Computed values

Formula & System & Functional & Remark & Result \\
\hline
a-SiO2 with a surface OH coverage of 4.1 per nm² & reaction O-H* + Hf(MeCp)2Me(OMe) → O-Hf(MeCp)2Me* + MeOH (Hf(MeCp)2Me(OMe) = methoxo(methyl)bis(methylcyclopentadienyl)hafnium) at a full inhibitor layer of (dimethylamino)trimethylsilane (bound by SiMe3(NMe2) + H* → SiC3H9* + C2H7N; 2.8 per nm²), less one molecule per cell,, 1.45 nm² periodic slab, gas held at 10 Pa & transition-state theory on optB88-vdW//r2SCAN+rVV10 & not checked against measurements; an unconfirmed saddle; one patch of a glass that a learned potential made; the slab has a lower form; with estimated vibrations & activation energy of the reaction from the adsorbed state, from the local Arrhenius slope at 250 °C 0.75 eV; log k (base 10, k in s⁻¹) for the surface reaction from the adsorbed state at 250 °C 3.6; common logarithm of the rate coefficient for the reverse process (per second) at 250 °C 12.0; log10 of the reactive sticking coefficient at 250 °C -4.9 \\
amorphous Al2O3 with 7.2 OH per nm² & reaction C2H5S* + H2 → EtSH + H* at a full inhibitor layer of ethanethiol (bound by EtSH + OH* → C2H5S* + H2O; 4.5 per nm²), 1.11 nm² cell, gas at 10 Pa & transition-state theory on r2SCAN+rVV10 & this method missed its lab check on layers' densities and losses; an approximate top, which may be no true saddle; one patch of a glass that a learned potential made; the slab has a lower form & activation energy of the reaction from the adsorbed state, from the local Arrhenius slope at 250 °C 1.40 eV; log10 of the forward prefactor in s⁻¹ at 250 °C, with the adsorbed state as the initial state 10.0; log k (base 10, k in s⁻¹) for the surface reaction from the adsorbed state at 250 °C -3.5; common logarithm of the rate coefficient for the reverse process (per second) at 250 °C 5.1; log10 of the reactive sticking coefficient at 250 °C -16.7 \\
a-HfO2 with a surface OH coverage of 6.7 per nm² & reaction [C4H9S]* + MoO2Cl2 → Cl* + [C4H9S]MoO2Cl at a full inhibitor layer of butanethiol (bound by BuSH + OH* → C4H9S* + H2O; 3.3 per nm²), less one molecule per cell,, 1.19 nm² periodic slab, gas held at 10 Pa & transition-state theory on r2SCAN+rVV10 & not checked against measurements; from a constrained structure, not a true saddle; one patch of a glass that a learned potential made; the constraint may raise the top; with estimated vibrations & activation energy of the reaction from the adsorbed state, from the local Arrhenius slope at 400 °C 0.36 eV; log10 of the forward prefactor in s⁻¹ at 400 °C, with the adsorbed state as the initial state 13.2; log k (base 10, k in s⁻¹) for the surface reaction from the adsorbed state at 400 °C 10.5; common logarithm of the rate coefficient for the reverse process (per second) at 400 °C 12.1; log10 of the reactive sticking coefficient at 400 °C -0.1 \\
amorphous Si3N4 with 4.3×10¹⁴ cm⁻² NH2 and 4.3×10¹⁴ cm⁻² NH & reaction N-H* + Si2Cl6 → N-Si(SiCl3)Cl2* + HCl, 1.16 nm² periodic slab, gas held at 10 Pa & transition-state theory on rev-vdW-DF2//r2SCAN+rVV10 & this method missed its lab check on sticking probabilities; includes a surface proton's move; its edge-sharing tetrahedra may be unusually reactive; one patch of a glass that a learned potential made; the slab has a lower form & activation energy of the reaction from the adsorbed state, from the local Arrhenius slope at 250 °C 0.60 eV; log k (base 10, k in s⁻¹) for the surface reaction from the adsorbed state at 250 °C 6.7 \\
clean W(110) surface & reaction [CH3S]* + MoCl5 → Cl* + [CH3S]MoCl4 at a full inhibitor layer of methanethiol (bound by MeSH → CH3S* + ½ H2; 8.1 per nm²), less one molecule per cell,, 1.48 nm² periodic slab, gas held at 10 Pa & transition-state theory on r2SCAN+rVV10 & not checked against measurements; each molecule is taken to wait as the bound ion; from a constrained structure, not a true saddle; the adsorbed precursor is ionized, so this holds only at about one per cell; the products lie above the transition state; the reference layer relaxed to a lower form; with estimated vibrations & activation energy of the reaction from the adsorbed state, from the local Arrhenius slope at 400 °C 1.43 eV; log10 of the forward prefactor in s⁻¹ at 400 °C, with the adsorbed state as the initial state 11.4; log k (base 10, k in s⁻¹) for the surface reaction from the adsorbed state at 400 °C 0.7 \\
bare Cu(111) & reaction [C2H5S]* + Ru(tmm)(CO)3 → [C2H5S]Ru(tmm)(CO)2* + CO (Ru(tmm)(CO)3 = tricarbonyl(trimethylenemethane)ruthenium) at a full inhibitor layer of ethanethiol (bound by EtSH → C2H5S* + ½ H2; 6.1 per nm²), less one molecule per cell,, 1.48 nm² cell, gas at 10 Pa & transition-state theory on r2SCAN+rVV10 & not checked against measurements; from a constrained structure, not a true saddle; with estimated vibrations & activation energy of the reaction from the adsorbed state, from the local Arrhenius slope at 250 °C 1.94 eV; log10 of the forward prefactor in s⁻¹ at 250 °C, with the adsorbed state as the initial state 13.0; log k (base 10, k in s⁻¹) for the surface reaction from the adsorbed state at 250 °C -5.7; common logarithm of the rate coefficient for the reverse process (per second) at 250 °C 6.9; log10 of the reactive sticking coefficient at 250 °C -19.3 \\
clean Ru(0001) surface & reaction [C6H13S]* + Ru(tmm)(CO)3 → [C6H13S]Ru(tmm)(CO)2* + CO (Ru(tmm)(CO)3 = tricarbonyl(trimethylenemethane)ruthenium) at a full inhibitor layer of hexanethiol (bound by HexSH → C6H13S* + ½ H2; 5.7 per nm²), 1.57 nm² periodic slab, gas held at 10 Pa & transition-state theory on r2SCAN+rVV10 & not checked against measurements; a higher saddle may lie on the way; from a constrained structure, not a true saddle; with estimated vibrations & activation energy of the reaction from the adsorbed state, from the local Arrhenius slope at 250 °C 2.33 eV; log10 of the forward prefactor in s⁻¹ at 250 °C, with the adsorbed state as the initial state 12.5; log k (base 10, k in s⁻¹) for the surface reaction from the adsorbed state at 250 °C -10.0; log10 of the reactive sticking coefficient at 250 °C -25.9 \\
bare TiN(100) surface & reaction BuSH → SBu* + H* (by S-H scission, on the surface's metal atoms; BuSH = butanethiol), 1.16 nm² periodic slab, gas held at 10 Pa & transition-state theory on r2SCAN+rVV10 & this method missed its lab check on sticking probabilities; a structure isn't fully relaxed & activation energy of the reaction from the adsorbed state, from the local Arrhenius slope at 250 °C 0.54 eV; log10 of the forward prefactor in s⁻¹ at 250 °C, with the adsorbed state as the initial state 13.4; log k (base 10, k in s⁻¹) for the surface reaction from the adsorbed state at 250 °C 8.2; common logarithm of the rate coefficient for the reverse process (per second) at 250 °C 4.2; log10 of the reactive sticking coefficient at 250 °C -0.4 \\
amorphous WO3 with an OH density of 4.1 nm⁻², as a model of native W oxide & reaction O-H* + HfCl4 → O-HfCl3* + HCl at a full inhibitor layer of acetic acid (bound by AcOH + OH* → C2H3O2* + H2O; 3.4 per nm²), 1.46 nm² periodic slab, gas held at 10 Pa & transition-state theory on optB88-vdW//r2SCAN+rVV10 & not checked against measurements; from a constrained structure, not a true saddle; one patch of a glass that a learned potential made; with estimated vibrations & activation energy of the reaction from the adsorbed state, from the local Arrhenius slope at 250 °C 1.60 eV; log k (base 10, k in s⁻¹) for the surface reaction from the adsorbed state at 250 °C -1.8; common logarithm of the rate coefficient for the reverse process (per second) at 250 °C 3.1; log10 of the reactive sticking coefficient at 250 °C -6.9 \\
hydroxylated m-ZrO2(-111) with 4.5 bridging OH/nm² & reaction [C2H3O2]* + Ru(tmm)(CO)3 → [C2H3O2]Ru(tmm)(CO)2* + CO (Ru(tmm)(CO)3 = tricarbonyl(trimethylenemethane)ruthenium) at a full inhibitor layer of acetic acid (bound by AcOH + OH* → C2H3O2* + H2O; 4.5 per nm²), 1.33 nm² periodic slab, gas held at 10 Pa & transition-state theory on ωB97M-V//r2SCAN+rVV10 & not checked against measurements; with estimated vibrations & activation energy of the reaction from the adsorbed state, from the local Arrhenius slope at 250 °C 1.93 eV; log k (base 10, k in s⁻¹) for the surface reaction from the adsorbed state at 250 °C -5.5; common logarithm of the rate coefficient for the reverse process (per second) at 250 °C 7.7; Arrhenius-form activation energy for release of the gaseous product from the surface at 250 °C 0.41 eV; log10 of the rate coefficient for desorption of the gaseous product in s⁻¹ at 250 °C 10.2; log10 of the reactive sticking coefficient at 250 °C -15.8 \\
clean Mo(110) surface & reaction HfCl4 → HfCl3* + Cl* at a full inhibitor layer of acetylacetone (enol) (bound by Hacac → C5H7O2* + ½ H2; 3.3 per nm²), less one molecule per cell,, 1.54 nm² periodic slab, gas held at 10 Pa & transition-state theory on optB88-vdW//r2SCAN+rVV10 & not checked against measurements; with estimated vibrations & activation energy of the reaction from the adsorbed state, from the local Arrhenius slope at 250 °C 0.27 eV; log k (base 10, k in s⁻¹) for the surface reaction from the adsorbed state at 250 °C 10.5; common logarithm of the rate coefficient for the reverse process (per second) at 250 °C 10.7; log10 of forward reaction events per site per second at 250 °C, disregarding the reverse reaction 4.1 \\
silicon (100) surface, 2×1 dimer reconstruction, with one chlorine atom on each dimer atom & reaction Cl* + Ge2H6 → H* + GeH2(GeH3)Cl, 1.18 nm² periodic slab, gas held at 10 Pa & transition-state theory on rev-vdW-DF2//r2SCAN+rVV10 & this method missed its lab check on sticking probabilities & activation energy of the reaction from the adsorbed state, from the local Arrhenius slope at 250 °C 1.39 eV; log k (base 10, k in s⁻¹) for the surface reaction from the adsorbed state at 250 °C -2.0; common logarithm of the rate coefficient for the reverse process (per second) at 250 °C 2.8; log10 of the reactive sticking coefficient at 250 °C -16.2 \\
clean (001) surface of C54-type TiSi2 & reaction MoO2Cl2 → MoOCl2* + O* at a full inhibitor layer of 3-hexyne (bound by hexyne → C6H9* + H*; 2.6 per nm²), 1.57 nm² periodic slab, gas held at 10 Pa & transition-state theory on rev-vdW-DF2//r2SCAN+rVV10 & not checked against measurements; from a constrained structure, not a true saddle; its electronic state is in doubt; the slab has a lower form; with estimated vibrations & activation energy of the reaction from the adsorbed state, from the local Arrhenius slope at 400 °C 1.01 eV; log k (base 10, k in s⁻¹) for the surface reaction from the adsorbed state at 400 °C 5.7; common logarithm of the rate coefficient for the reverse process (per second) at 400 °C 11.6; log10 of forward reaction events per site per second at 400 °C, disregarding the reverse reaction 4.1 \\
a-Ta2O5 with a surface OH coverage of 4.7 per nm² & reaction Ru(tmm)(CO)3 → Ru(tmm)(CO)2* + CO (Ru(tmm)(CO)3 = tricarbonyl(trimethylenemethane)ruthenium) at a full inhibitor layer of (dimethylamino)trimethylsilane (bound by SiMe3(NMe2) + H* → SiC3H9* + C2H7N; 3.9 per nm²), less one molecule per cell,, 1.27 nm² periodic slab, gas held at 10 Pa & transition-state theory on ωB97M-V//r2SCAN+rVV10 & not checked against measurements; one patch of a glass that a learned potential made; the slab has a lower form; with estimated vibrations & activation energy of the reaction from the adsorbed state, from the local Arrhenius slope at 250 °C 1.84 eV; log k (base 10, k in s⁻¹) for the surface reaction from the adsorbed state at 250 °C -4.9; common logarithm of the rate coefficient for the reverse process (per second) at 250 °C 9.4; log10 of the reactive sticking coefficient at 250 °C -18.6 \\